DFT results

vdW-DF-cx gives the neutral Zn vacancy (site 1 of 4) in Cd<sub>4</sub>Zn<sub>4</sub>Se<sub>7</sub>Te (Pmm2, orthorhombic) (32 atoms per supercell, pure elements as reference) (remark: doubtful: it includes the strain energy of another functional's geometry) a formation energy E<sub>f</sub> of 2.78 eV.
PET-OMat-S (machine-learned potential) predicts that a neutral Ga antisite on the As site in Ga<sub>4</sub>P<sub>2</sub>AsSb (Pm, monoclinic) (32 atoms per supercell, pure elements as reference) has a formation energy E<sub>f</sub> of 1.54 eV.
r2SCAN meta-GGA gives a neutral vanadium antisite on the Zr site in a sheet of Zr<sub>2</sub>VSe<sub>6</sub> (36 atoms per supercell, pure elements as reference) a formation energy E<sub>f</sub> of 2.27 eV.
vdW-DF2 predicts that a neutral F interstitial in BiSF (Pnma) (24-atom cell, from the pure elements) (remark: doubtful: it includes the strain energy of another functional's geometry) has a formation energy E<sub>f</sub> of -0.18 eV.
r2SCAN+rVV10 gives a neutral vanadium antisite on the Co site in V<sub>2</sub>MoCo (Fm-3m, cubic) (32 atoms per supercell, pure elements as reference) a formation energy E<sub>f</sub> of -0.17 eV.
MACE-MPA-0 (machine-learned potential) predicts that the neutral Li interstitial in Mn<sub>2</sub>CrGeS<sub>6</sub> (R3, rhombohedral) (30 atoms per supercell, pure elements as reference) has a formation energy E<sub>f</sub> of -1.68 eV.
HSE06 hybrid DFT predicts that neutral interstitial Sr in Sr<sub>2</sub>PdCu<sub>4</sub>Sb<sub>3</sub> (P-4m2, tetragonal) (30 atoms per supercell, pure elements as reference) (remark: doubtful: it includes the strain energy of another functional's geometry) has a formation energy E<sub>f</sub> of 3.04 eV.
optB86b-vdW gives the neutral Cs vacancy in CsKSe<sub>5</sub> (Cm, monoclinic) (28 atoms per supercell, pure elements as reference) (remark: doubtful: it includes the strain energy of another functional's geometry) a formation energy E<sub>f</sub> of 3.04 eV.
r2SCAN meta-GGA predicts that a neutral As vacancy (site 1 of 6) in GaAl2As3 (Pm) (24-atom cell, from the pure elements) (remark: doubtful) has a formation energy E<sub>f</sub> of 3.84 eV.
r2SCAN meta-GGA gives the neutral Pd vacancy (14-fold site) in Pd<sub>3</sub>Au<sub>2</sub>In<sub>2</sub> (R-3m, rhombohedral) (28 atoms per supercell, pure elements as reference) a formation energy E<sub>f</sub> of 1.08 eV.
r2SCAN meta-GGA gives the neutral O vacancy (next to 1 Ti) in BaTiO<sub>3</sub> (Pm, monoclinic) (30 atoms per supercell, pure elements as reference) (remark: doubtful: the cell, or its vacuum, may be too small for this result) a formation energy E<sub>f</sub> of 5.69 eV.
PET-MAD-S 1.6 (machine-learned potential) predicts that a neutral La antisite on the Pt site in La<sub>3</sub>Pt<sub>2</sub>Si<sub>4</sub> (C2/m, monoclinic) (27 atoms per supercell, pure elements as reference) has a formation energy E<sub>f</sub> of 4.02 eV.
r2SCAN meta-GGA predicts that the neutral Pt vacancy (next to 1 Ge and 11 Pt) in Pt<sub>5</sub>Ge (C2/m, monoclinic) (supercell of 36 atoms, under platinum-rich conditions) has a formation energy E<sub>f</sub> of 0.71 eV.
r2SCAN meta-GGA gives a neutral N interstitial in PdCu4Sb (F-43m) (24-atom cell, from the pure elements) a formation energy E<sub>f</sub> of 1.89 eV.
OFR2 gives the neutral Ga vacancy (12-fold site) in ScRhGa<sub>5</sub> (P4/mmm, tetragonal) (28 atoms per supercell, pure elements as reference) (remark: doubtful: it includes the strain energy of another functional's geometry) a formation energy E<sub>f</sub> of 1.13 eV.
HSE06 hybrid DFT predicts that a neutral Sn vacancy (site 6 of 6) in Sn3Ge2 (C2) (30-atom cell, Ge-rich) (remark: doubtful: it includes the strain energy of another functional's geometry) has a formation energy E<sub>f</sub> of 2.64 eV.